the study of a defect (r2SCAN+rVV10, against HSE06's band edges) run on pyrite-type CdSe2, interstitial hydrogen atom finished: defect formation energy (DFE) with EF at the center of the band gap, under defect-favoring growth conditions = 1.18 eV
the study of a defect (r2SCAN, against HSE06's band edges) run on La2MoO6 (I41/acd), interstitial F finished: defect formation energy (DFE) with EF at the center of the band gap, under defect-favoring growth conditions = 1.78 eV, mid-gap formation enthalpy ΔHf of the F interstitial (Δμ_F = 0 relative to the element) = -1.51 eV
the study of a defect (r2SCAN+rVV10, against HSE06's band edges) run on ReTeSe (P-1, #2), interstitial hydrogen atom finished: defect formation energy (DFE) with EF at the center of the band gap, under defect-favoring growth conditions = 1.46 eV
the study of a defect (r2SCAN+rVV10, against HSE06's band edges) run on Cs2InAlTe4 (C2, #5), antimony at the tellurium position finished: defect formation energy (DFE) with EF at the center of the band gap, under defect-favoring growth conditions = 0.96 eV
the study of a defect (r2SCAN, against HSE06's band edges) run on YZnAsS (P3m1, #156), interstitial hydrogen atom finished: defect formation energy (DFE) with EF at the center of the band gap, under defect-favoring growth conditions = 1.68 eV
the study of a defect (r2SCAN, against HSE06's band edges) run on La2Zr2O5SeS (I4mm, #107), nitrogen at the oxygen position finished: defect formation energy (DFE) with EF at the center of the band gap, under defect-favoring growth conditions = 0.77 eV
the study of a defect (r2SCAN, against HSE06's band edges) run on ZnAl2S4 (Fd-3m), interstitial H finished: defect formation energy (DFE) with EF at the center of the band gap, under defect-favoring growth conditions = 1.90 eV, formation energy of H_i⁺ at the VBM = 0.19 eV
the study of a defect (r2SCAN+rVV10, against HSE06's band edges) run on CuBTe2 (I-42d, #122), interstitial hydrogen atom finished: defect formation energy (DFE) with EF at the center of the band gap, under defect-favoring growth conditions = 0.91 eV